Simulation summary

Crystal; Space group; Theory; Average DOS within approximately ±0.4 eV of the Fermi level [states/eV per atom]
La2Ir; P-3m1; r2SCAN; 0.790